Computed values

crystal & system & theory & remark & result \\
\hline
monolayer WS2 on As(0001) & - & r²SCAN+rVV10 with HSE06 band edges & this method failed a lab check: a barrier's change between two contacts, against spectra & electron barrier 0.614 eV; hole barrier 1.452 eV \\
TiSb2(112)/NaBiO3(0001) interface & - & r²SCAN+rVV10 with HSE06 band edges & this method failed a lab check: a barrier's change between two metals on one substrate & electron barrier -0.75 eV; hole barrier 3.38 eV \\
4H-SiC(000-1)/Lu3Si5 interface & - & r²SCAN with HSE06 band edges & this method failed its lab check & electron barrier 1.88 eV; hole barrier 1.25 eV \\
Ga(010) deposited on wurtzite-structured BeO(11−20) & - & r²SCAN+rVV10 with HSE06 band edges & - & electron barrier 4.80 eV \\
Sb(0001) on Ga2O3(010) (β-gallia structure) & - & r²SCAN+rVV10 with HSE06 band edges & - & electron barrier 1.53 eV \\
nickel substitution for titanium at the TiSi(111)/Si(001) interface & areal density 1.12 × 10¹⁴ cm⁻² & DFT (r2SCAN) & another sort of site lies lower; an idealized interface; this method failed its lab check & electron barrier 0.39 eV; hole barrier 0.39 eV \\
oxygen at an interfacial interstitial position in the NiSi(100)/Si(111) contact & areal density 1.3 × 10¹⁴ cm⁻² & DFT (r2SCAN) & another sort of site lies lower; an idealized interface; this method failed its lab check & electron barrier 0.30 eV; hole barrier 0.47 eV \\
Zr(10-10)/ScN(100) interface & - & r²SCAN+rVV10 with HSE06 band edges & this method failed a lab check: a barrier's change between two metals on one substrate & electron barrier -0.18 eV; hole barrier 1.10 eV \\